With rev-vdW-DF2, we obtain for orthorhombic copper germanate an electronic DOS in a window of about ±0.4 eV centered on the Fermi energy of 0.217 states/eV per atom, a spin polarization near the Fermi level of -39.20 % and a highest spin magnetic moment among all atomic sites of 0.582 Bohr magnetons.
Calculations on Al incorporated on the W sublattice (AlW) (next to 6 Se) in NbW₃S₂Se₆ (#44) (1 in 6) with HSE06+D3(BJ) yield an electronic DOS in a window of about ±0.4 eV centered on the Fermi energy of 0.385 states/eV per atom.
With DFT-r2SCAN, we obtain for a neutral Ir-on-Zn antisite (next to 4 Ir and 8 Zn) in IrAu2Zn5 (C2/m) (32-atom cell) an electronic DOS in a window of about ±0.4 eV centered on the Fermi energy of 0.257 states/eV per atom.
With DFT (LDA), we obtain for Cu incorporated on the Co sublattice (CuCo) in intermetallic MnCo₂Al (#225) (12.5% Cu) an electronic DOS in a window of about ±0.4 eV centered on the Fermi energy of 0.654 states/eV per atom, a spin polarization near the Fermi level of 49.45 %, a net spin magnetic moment per cell of 16.27 Bohr magnetons and a highest spin magnetic moment among all atomic sites of 2.593 Bohr magnetons.